According to r2SCAN+rVV10, a two-dimensional SnTe monolayer with the SnS-type lattice (at +2% strain along the armchair axis with the other axis held, uniform polarization reversal at fixed lattice, s is the path length over all atoms) (remark: not checked against measurements) has a polar displacement of the metals along the armchair axis at s = 0.06 Å of 0.25 Å, a polar displacement of the metals along the armchair axis at s = 0.14 Å of 0.20 Å, a polar displacement of the metals along the armchair axis at s = 0.21 Å of 0.14 Å, a polar displacement of the metals along the armchair axis at s = 0.29 Å of 0.08 Å and a polar displacement of the metals along the armchair axis at s = 0.37 Å of 0.00 Å.